{"compound": "FrAgNpSe3", "space_group": "Cmcm", "method": "r2SCAN+rVV10", "valence-band separation Ev1 − Ev2 within the VBM spin channel [eV]": 0.01}
{"compound": "Yb5O4(SeO3)2Cl3", "space_group": "C2/m", "method": "DFT-r2SCAN", "valence-band separation Ev1 − Ev2 within the VBM spin channel [eV]": 0.02}
{"compound": "CsNa2CrO4", "space_group": "I-42m", "method": "r2SCAN+U", "valence-band separation Ev1 − Ev2 within the VBM spin channel [eV]": 2.14}
{"compound": "La2MgTcO6", "space_group": "C2/m", "method": "DFT-r2SCAN", "valence-band separation Ev1 − Ev2 within the VBM spin channel [eV]": 0.16}
{"compound": "Cs2CrP3O10", "space_group": "P21/c", "method": "r2SCAN+U", "valence-band separation Ev1 − Ev2 within the VBM spin channel [eV]": 0.04}
{"compound": "Li5MoBr8", "space_group": "Cmmm", "method": "r2SCAN+U", "valence-band separation Ev1 − Ev2 within the VBM spin channel [eV]": 0.03}
{"compound": "Rb2La2PaS6", "space_group": "C2/m", "method": "r2SCAN+rVV10", "valence-band separation Ev1 − Ev2 within the VBM spin channel [eV]": 2.24, "absolute VBM↑–VBM↓ separation [eV]": 2.29}
{"compound": "FrCu2Cl6", "space_group": "C2/m", "method": "r2SCAN+rVV10", "valence-band separation Ev1 − Ev2 within the VBM spin channel [eV]": 0.20}
{"compound": "Li2NpSe3", "space_group": "Cmmm", "method": "DFT-r2SCAN", "valence-band separation Ev1 − Ev2 within the VBM spin channel [eV]": 0.26}
{"compound": "Ba2CuUS5", "space_group": "Cmc21", "method": "r2SCAN+rVV10", "valence-band separation Ev1 − Ev2 within the VBM spin channel [eV]": 0.12}
{"compound": "RbLiReBr6", "space_group": "P-31c", "method": "r2SCAN+rVV10", "valence-band separation Ev1 − Ev2 within the VBM spin channel [eV]": 0.00}
{"compound": "Ba4PuS6", "space_group": "R-3c", "method": "r2SCAN+rVV10", "valence-band separation Ev1 − Ev2 within the VBM spin channel [eV]": 0.12}
{"compound": "Pm2Br5", "space_group": "P21/m", "method": "r2SCAN+rVV10", "valence-band separation Ev1 − Ev2 within the VBM spin channel [eV]": 0.00}
{"compound": "Cs2ZnCoO4", "space_group": "Fddd", "method": "r2SCAN+U", "valence-band separation Ev1 − Ev2 within the VBM spin channel [eV]": 0.01}
{"compound": "RbHgGa2I8", "space_group": "P-3", "method": "r2SCAN+rVV10", "valence-band separation Ev1 − Ev2 within the VBM spin channel [eV]": 1.31}
{"compound": "Fe3Ga2Si3", "space_group": "P-1", "method": "DFT-r2SCAN", "valence-band separation Ev1 − Ev2 within the VBM spin channel [eV]": 0.31}
{"compound": "K2Cr2TiS6", "space_group": "C2/m", "method": "DFT-r2SCAN", "valence-band separation Ev1 − Ev2 within the VBM spin channel [eV]": 0.01}
{"compound": "Rb2NbBr4Cl2", "space_group": "I4/mmm", "method": "r2SCAN+rVV10", "valence-band separation Ev1 − Ev2 within the VBM spin channel [eV]": 1.53}
{"compound": "Ba3YPtRuO9", "space_group": "C2/m", "method": "DFT-r2SCAN", "valence-band separation Ev1 − Ev2 within the VBM spin channel [eV]": 0.00}
{"compound": "Rb2GdScS4", "space_group": "P-3m1", "method": "r2SCAN+rVV10", "valence-band separation Ev1 − Ev2 within the VBM spin channel [eV]": 0.00}
{"compound": "RbPbPdF6", "space_group": "Imma", "method": "DFT-r2SCAN", "valence-band separation Ev1 − Ev2 within the VBM spin channel [eV]": 0.00}
{"compound": "CsLiNpS3", "space_group": "Cmcm", "method": "r2SCAN+rVV10", "valence-band separation Ev1 − Ev2 within the VBM spin channel [eV]": 0.03}
{"compound": "Mn2InO5", "space_group": "Pbam", "method": "r2SCAN+U", "valence-band separation Ev1 − Ev2 within the VBM spin channel [eV]": 0.29}
{"compound": "CoSO4", "space_group": "I-4", "method": "r2SCAN+U", "valence-band separation Ev1 − Ev2 within the VBM spin channel [eV]": 0.19}
{"compound": "GdErO2Se", "space_group": "P3m1", "method": "DFT-r2SCAN", "valence-band separation Ev1 − Ev2 within the VBM spin channel [eV]": 0.00}
{"compound": "Na2CuO2", "space_group": "Immm", "method": "DFT-r2SCAN", "valence-band separation Ev1 − Ev2 within the VBM spin channel [eV]": 0.15}
{"compound": "RbRuHCl6", "space_group": "P-1", "method": "r2SCAN+rVV10", "valence-band separation Ev1 − Ev2 within the VBM spin channel [eV]": 0.41}
{"compound": "Tl2Cu(SeO3)2", "space_group": "C2/m", "method": "r2SCAN+rVV10", "valence-band separation Ev1 − Ev2 within the VBM spin channel [eV]": 0.36}
{"compound": "BaCu3V2O8(OH)2", "space_group": "C2/m", "method": "DFT-r2SCAN", "valence-band separation Ev1 − Ev2 within the VBM spin channel [eV]": 0.17}
{"compound": "ordered Cs0.5K0.5MnCl3", "space_group": "C2/c", "method": "r2SCAN+U+rVV10", "valence-band separation Ev1 − Ev2 within the VBM spin channel [eV]": 0.02}
{"compound": "CoTe6O13", "space_group": "P-1", "method": "r2SCAN+U", "valence-band separation Ev1 − Ev2 within the VBM spin channel [eV]": 0.17}
{"compound": "Ca2Ag2IrO6", "space_group": "C2/m", "method": "DFT-r2SCAN", "valence-band separation Ev1 − Ev2 within the VBM spin channel [eV]": 0.33}